DFT results

[DFT-r2SCAN] Y-Ga-Al compound YGaAl2 (space group P4/mmm, #123), Tl_Al, 1 out of 16: lattice parameter a = 4.236 angstrom, lattice parameter c = 4.326 angstrom, ⟨d_NN⟩ (dopant site, 12-fold coordination) = 3.113 angstrom, relative change in mean atomic volume = 2.076 %
[SevenNet-0+D3(BJ) (machine-learned potential)] SnPtS3Se (space group Cm): lowest optical-branch frequency at the BZ center (negative for an imaginary mode) = 40.25 cm-1